Calculated properties

* amorphous SiO2 with 4.1 OH per nm², reaction [C2H3O2]* + Hf(OtBu)4 → OtBu* + [C2H3O2]Hf(OtBu)3 (Hf(OtBu)4 = tetrakis(tert-butoxo)hafnium) at a full inhibitor layer of acetic acid (bound by AcOH + OH* → C2H3O2* + H2O; 3.4 per nm²), less one molecule per cell,, 1.45 nm² cell, gas at 10 Pa: transition-state theory on optB88-vdW//r2SCAN+rVV10 (remark: not checked against measurements; one patch of a glass that a learned potential made; the slab has a lower form; with estimated vibrations) log10(k/s⁻¹) from the adsorbed state at 250 °C 4.5
* clean (0001) surface of ruthenium, tricarbonyl(1,3-cyclohexadiene)ruthenium adsorbed on a full inhibitor layer of 3-hexyne (bound by hexyne → C6H9* + ½ H2; 3.2 per nm²), less one molecule per cell,, supercell area of 1.57 nm²: r2SCAN+rVV10 (remark: not checked against measurements; it binds more strongly between the inhibitors) molecular adsorption energy (negative if bound) -0.60 eV
* amorphous HfO2 with 6.7 OH per nm², reaction RuCpEt(CO)2 → Ru(C5H5)(CO)2* + Et* (RuCpEt(CO)2 = dicarbonyl(cyclopentadienyl)(ethyl)ruthenium), 1.19 nm² cell: optB88-vdW//r2SCAN+rVV10 (remark: r2SCAN+rVV10 missed its lab check on barriers; a lower path may exist; a structure isn't fully relaxed; one patch of a glass that a learned potential made; the saddle may be that of another motion) activation barrier relative to the adsorbed state 2.43 eV, ETS relative to the separated reactants 1.28 eV
* the gas-phase ion-pair formation e⁻ + BMe2(O2CH) → BMe2⁺ + O2CH⁻ + e⁻: B2GP-PLYP-D3(BJ)//ωB97X-D3(BJ) (remark: not checked against measurements) thermodynamic threshold (T = 0 K) 8.12 eV
* (101) TB in MnP-type NiSi: RPBE (remark: not checked against measurements; a lower structure may exist) W_sep 2.78 J/m²
* cyclo[CH(SiI3)CHCHCHCH]* → Cp(ads) + SiI3* on the Si-terminated (10-12) surface of NbSi2: RPBE//rev-vdW-DF2 (remark: the reactant is unbound in this method, so this means little) activation energy from the adsorbed reactant 0.66 eV
* monoclinic InGaZnO4 (P2/m, #10), Si–Li defect pair (Si_{Ga}–Li_{Zn}), C1-symmetry configuration with q = 0, row-wise Ga–Zn order: HSE06 at r2SCAN's lattice mean Si–O distance (defect Si to 4 O neighbours) 1.657 Å
* β-Si3N4(0001) surface with 6.0 NH2 groups and 6.0 NH groups per nm², etch step (*N)2(*NH)Hf(NH2) + HF(g) + H2O(g) → (*N)2(*NH)HfF + H2O(g) + NH3(g) (HF replacing NH2, with H2O as the proton's relay; Hf in place of the reacting Si atom; the site also has a dative bond to *NH), in-plane cell area of 1.50 nm²: HSE06-D3(BJ)//r2SCAN+rVV10 (remark: r2SCAN+rVV10 missed its lab check on barriers; a barrierless path may exist; a higher saddle may lie on the way; the saddle covers only a later part of the step; the saddle covers only part of the step; the saddle may be that of another motion) activation energy of the reverse reaction starting from the adsorbed products 0.21 eV
* gaseous BaF, name: barium monofluoride: B2GP-PLYP-D3(BJ)//ωB97X-D3(BJ) (remark: not checked against measurements) vertical IE 4.81 eV, adiabatic ionization energy 4.78 eV, VEA 0.71 eV, adiabatic electron affinity (AEA) 0.75 eV, VDE of the anion 0.75 eV
* alpha-quartz GeO2, vacancy–vacancy defect pair (V_{O}–V_{O}), charge +1, spin 1/2, about C1 symmetry, nucleus: Ge with 4 O at 1.70 to 1.92 Å, part of the defect, 4.74 Å from the atom with the most spin: HSE06 (remark: this charge is never the stable one) CQ(⁷³Ge) -64.9 MHz, asymmetry parameter η 0.07, Voronoi spin population of the atom 0.000 electrons
* a-In–Ga–Zn–O with cation ratio In:Ga:Zn = 2:1:3, In atom (neighbours O at 2.10, 2.14, 2.17, 2.21, 2.29 and 2.51 Å; nearest metal Zn at 2.90 Å; 2.34 Å from the defect) at interstitial H (charge +1; as a hydroxyl; nearest metals Zn at 2.3 Å, In at 2.3 Å, Zn at 2.4 Å, Ga at 2.7 Å and Zn at 3.0 Å): HSE06 ΔSCF on r2SCAN geometries (remark: not checked against measurements; a learned potential made the glass; without the cell's charged background, about 0.2 eV higher per unit of positive charge) ΔEB(In 3d) with respect to the pristine-film In average 0.42 eV
* the (105)[010] symmetric tilt grain boundary in C11b MoSi2: r2SCAN closest Mo-Mo approach 3.14 Å, shortest molybdenum-silicon distance 2.42 Å, closest Si-Si approach 2.31 Å